Simulation summary

Within HSE06, SrIrZn₂ (P6₃/mmc, #194) is found to have a calculated energy gap of 0.0 eV.